DFT results

compound & symmetry & system & functional & remark & result \\
\hline
Co4GaAl3 & Pmmm & Ge substituting for Al (site 2 of 2), 1 in 12 & DFT-r2SCAN & - & density of states within about 0.4 eV of the Fermi level 0.560 states/eV per atom \\
SnPtS2Te2 & Pm & As substituting for Te (next to 1 Pt and 2 Sn), 1 in 8 & rVV10 & doubtful: it relaxed to a cell whose proportions differ from the given one's by over 8% & density of states within about 0.4 eV of the Fermi level 0.351 states/eV per atom \\
CaAuBi & Cmc21 & - & DFT-PBEsol & - & density of states within about 0.4 eV of the Fermi level 0.218 states/eV per atom \\
Fr$_{2}$HgF$_{6}$ & Fm$\bar{3}$m & neutral F vacancy, 36-atom cell & DFT-PBEsol & doubtful: the average over energy may be far from the value at the Fermi level itself, and can even change the other way & density of states within about 0.4 eV of the Fermi level 0.634 states/eV per atom \\
TaMn$_{2}$Ga & Fm$\bar{3}$m & Nb substitutional on Ta, 1 in 8 & vdW-DF-cx & - & density of states within about 0.4 eV of the Fermi level 0.894 states/eV per atom; spin polarisation near the Fermi level -68.94 %; net spin moment of the cell 15.92 μB; largest spin moment on one atom 1.242 μB \\
CoNi$_{2}$Sn$_{4}$ & R$\bar{3}$m & - & DFT-r2SCAN & - & density of states within about 0.4 eV of the Fermi level 0.539 states/eV per atom \\
CaRuPtSi2 & I-4m2 & - & rev-vdW-DF2 & - & density of states within about 0.4 eV of the Fermi level 0.352 states/eV per atom \\
Ag5CuAl4 & Pm & - & r²SCAN+SOC & - & density of states within about 0.4 eV of the Fermi level 0.251 states/eV per atom \\
Cu$_{2}$Al$_{3}$ & P$\bar{3}$m1 & Ir substitutional on Cu, 1 in 12 & DFT-PBEsol & - & density of states within about 0.4 eV of the Fermi level 0.265 states/eV per atom \\
CrRh$_{3}$ & Pm$\bar{3}$m & Mo substitutional on Cr, 1 in 8 & DFT-r2SCAN & - & density of states within about 0.4 eV of the Fermi level 0.988 states/eV per atom; spin polarisation near the Fermi level 26.83 %; net spin moment of the cell 12.11 μB; largest spin moment on one atom 2.851 μB \\
CoIn$_{8}$ & P31m & Pb substitutional on In (next to 9 In), 1 in 24 & DFT (LDA) & - & density of states within about 0.4 eV of the Fermi level 0.514 states/eV per atom \\
Mn$_{4}$FeNi$_{5}$ & C2/m & neutral Ni vacancy (site 3 of 3), 30-atom cell & DFT-r2SCAN & - & density of states within about 0.4 eV of the Fermi level 0.625 states/eV per atom; spin polarisation near the Fermi level -53.46 %; net spin moment of the cell 66.93 μB; largest spin moment on one atom 3.828 μB \\
Co5Se8 & I-4m2 & neutral H interstitial, 26-atom cell & r²SCAN+rVV10 & - & density of states within about 0.4 eV of the Fermi level 0.489 states/eV per atom \\
Hf$_{4}$Zr$_{8}$Nb$_{4}$CN$_{15}$ & Cm & - & DFT-r2SCAN & - & density of states within about 0.4 eV of the Fermi level 0.354 states/eV per atom \\
Mg4IrZn & I4/m & Rh substituting for Ir, 1 in 10 & optB88-vdW & - & density of states within about 0.4 eV of the Fermi level 0.422 states/eV per atom \\
HfZr$_{5}$N$_{3}$ & Cmmm & neutral Hf vacancy, 36-atom cell & DFT-r2SCAN & - & density of states within about 0.4 eV of the Fermi level 0.534 states/eV per atom \\
HfTiSe$_{4}$ & P$\bar{3}$m1 & In substitutional on Hf, 1 in 6 & rVV10 & - & density of states within about 0.4 eV of the Fermi level 0.364 states/eV per atom \\
Nb$_{2}$Pd$_{9}$Zn & P4/mmm & neutral Pd vacancy (site 2 of 4), 24-atom cell & DFT-PBEsol & doubtful: the average over energy may be far from the value at the Fermi level itself, and can even change the other way & density of states within about 0.4 eV of the Fermi level 0.494 states/eV per atom \\
Hf$_{2}$GeSb & R3m & - & DFT-HSE06 & - & density of states within about 0.4 eV of the Fermi level 0.411 states/eV per atom \\
LaY$_{2}$AlC & P2/m & Ba substitutional on La, 1 in 6 & DFT-HSE06 & - & density of states within about 0.4 eV of the Fermi level 0.412 states/eV per atom \\
Sr$_{2}$MgRhO$_{6}$ & R$\bar{3}$ & Na substitutional on Sr, 1 in 6 & DFT-r2SCAN & not the ground state & density of states within about 0.4 eV of the Fermi level 0.339 states/eV per atom; spin polarisation near the Fermi level -40.21 %; net spin moment of the cell 9.996 μB; largest spin moment on one atom 1.338 μB \\
Mo$_{2}$RhNi & Pmmm & neutral Rh vacancy, 32-atom cell & DFT-r2SCAN & - & density of states within about 0.4 eV of the Fermi level 0.807 states/eV per atom \\
YPo & Fm$\bar{3}$m & neutral Y-on-Po antisite defect, 32-atom cell & DFT-r2SCAN & - & density of states within about 0.4 eV of the Fermi level 0.709 states/eV per atom \\
HfZrSbAs & P63mc & neutral Sb vacancy, 32-atom cell & BEEF-vdW & - & density of states within about 0.4 eV of the Fermi level 0.418 states/eV per atom \\